DFT results

Task: estimate the r2SCAN result for rhombohedral TiNbMo2O6 (R3).
Answer: electronic density of states near the Fermi level (within about 0.2 eV) 0.199 states/eV per atom, degree of spin polarisation around EF -90.15 % and largest single-site spin moment (m_max) 1.401 μ_B